## NbC [I4/mmm], N substituting for C, under +1.6% of biaxial strain in the (001) plane, 1 in 16
DFT-PBE results
lattice constant a: 3.221 Å
lattice constant c: 4.456 Å
mean distance from the doped site to its 6 nearest neighbours: 2.331 Å
change in volume per atom: -0.007 %

## C2SiTi [P63mc], arsenic-for-carbon substitution (As_C) (next to 1 Si and 3 Ti), 1 out of 16
DFT-PBE results
lattice constant a: 3.258 Å
lattice constant c: 10.72 Å
mean distance from the doped site to its 4 nearest neighbours: 2.337 Å
change in volume per atom: 4.183 %

## Cu3SbSe4 [I-42m]
DFT-PBEsol results
lattice constant a: 5.629 Å
lattice constant c: 11.21 Å
measured: a = 5.654, c = 11.256 Å (tetragonal)

## skippenite (Bi2Se2Te), iodine-for-tellurium substitution (I_Te), 1 out of 7
PBE+D3(BJ) results
lattice constant a: 4.254 Å
lattice constant c: 29.16 Å
mean distance from the doped site to its 6 nearest neighbours: 3.362 Å
change in volume per atom: 1.075 %

## ordered AlSeCl0.5Br0.5 [Pmm2], antimony-for-selenium substitution (Sb_Se) (site 1 of 2), with 25% antimony and -1.2% equibiaxial strain parallel to (001) in the ordered crystal's frame
PBE+D3(BJ) results
lattice constant a: 3.487 Å
lattice constant b: 5.110 Å
lattice constant c: 7.721 Å
mean distance from the doped site to its 4 nearest neighbours: 2.679 Å
change in volume per atom: 3.137 %

## CoFe7 [Im-3m]
DFT (LDA) results
lattice constant a: 5.513 Å

## GeSi2 [P3m1], As substituting for Si (next to 4 Si), 1 in 16
DFT-r2SCAN results
lattice constant a: 3.912 Å
lattice constant c: 9.483 Å
mean distance from the doped site to its 4 nearest neighbours: 2.445 Å
change in volume per atom: 0.283 %

## CoHfSi [Imm2], with -0.75% equibiaxial strain parallel to (110) in the ordered crystal's frame
DFT-PBEsol results
lattice constant a: 4.013 Å
lattice constant b: 4.078 Å
lattice constant c: 5.675 Å